Calculated properties

When tetragonal FePdPtTa [I-4m2] (+2% biaxial strain in the (001) plane) is calculated with DFT (LDA), the average DOS within approximately ±0.2 eV of the Fermi level is 1.078 states/eV per atom, the average vF is 2.685 10⁵ m/s, the near-EF spin polarization is -58.87 %, the largest atomic spin magnetic moment is 1.614 Bohr magnetons, the energy difference ΔE with respect to the unstrained lattice is 9.654 meV atom⁻¹ and the average of the two in-plane principal stresses (tension taken as positive) is 5.364 GPa.

When tetragonal AgSn2SrZn [I-4m2] (on the lattice of SrMgAgSn2) is calculated with DFT-r2SCAN, the mean nearest-neighbour distance is 2.976 Å and the average Zn-site bond length (4 nearest neighbors) is 2.820 Å.

We ran DFT-PBEsol on orthorhombic AsCa2ClS2Sr2 [Imm2] and found that its enthalpy of formation is -1.9 eV atom⁻¹.

We ran DFT-HSE06 on orthorhombic AgPS [Pnma] (-2.4% biaxial strain in the (001) plane) and found that its V/N is 20 A^3/atom.